Simulation summary

According to PBE, As substituting for N (site 1 of 2) in Hf4CN2 (space group I-4m2) (1 in 10) has a density of states within about 0.4 eV of the Fermi level of 0.474 states/eV per atom.
At the r2SCAN+rVV10 level, TaWS4 (space group Cm) shows a density of states within about 0.4 eV of the Fermi level of 0.370 states/eV per atom.
At the PBE level, Si substituting for Ge (site 1 of 3) in TiFe6Ge6 (space group P6/mmm) (5.56% Si) shows a density of states within about 0.4 eV of the Fermi level of 0.915 states/eV per atom, a spin polarisation near the Fermi level of -22.32 %, a net spin moment of the cell of 29.69 μB and a largest spin moment on one atom of 1.666 μB.
According to LDA (VWN), rhombohedral Al$_4$NiRu (space group No. 166) has a density of states within about 0.4 eV of the Fermi level of 0.493 states/eV per atom.